DFT results

AgAuRe2O8 (space group I-4); HSE06@PBE; calculated band gap E_g: 2.52 eV
Co2Ir2NiCu3 (space group P1), +1.6% biaxial strain in the (001) plane; AM05; density of states N(E) averaged over approximately E_F ± 0.4 eV: 1.168 states/eV per atom; spin polarization near E_F: -38.18 %; maximum site-projected spin moment: 1.809 μB
LuZrNO2 (space group Pmma); GGA-PBE; calculated E_g (direct): 1.167 eV
Be2YNbSi2 (space group P-3m1), +2% biaxial strain in the (0001) plane; LDA; density of states N(E) averaged over approximately E_F ± 0.2 eV: 0.219 states/eV per atom
cubic CoZrF6 (space group Fm-3m); GGA-PBEsol; formation energy per atom: -2.93 eV/atom
CaTiCo10 (space group P6/mmm); GGA-PBEsol (remark: doubtful); total magnetic moment per atom: 1.16 μB per atom
NaSr2SiI (space group P4mm), -2% uniaxial strain along [001]; PET-OMat-S (machine-learned potential); wavenumber of the lowest-lying optical phonon at the Brillouin zone centre (negative if imaginary): 40.17 1/cm
HfSi5C6 (space group P3m1); r²SCAN; calculated E_g (direct): 1.580 eV
La3Ti3Al2C2 (space group P4mm); GGA-PBE; average volume per atom: 20.4 Å³/atom
Ti4Si3Ge (space group Cmmm); GGA-PBEsol; density of states N(E) averaged over approximately E_F ± 0.4 eV: 0.633 states/eV per atom
AlB5N6 (space group P3m1), -2% uniaxial strain along [1-100]; GGA-PBE; E(ε) − E(0): 6.075 meV atom⁻¹; stress along the uniaxial loading direction (positive for tension): -14.33 GPa
Al2TeSe (space group Cm); optB88-vdW; formation energy per atom: -0.67 eV/atom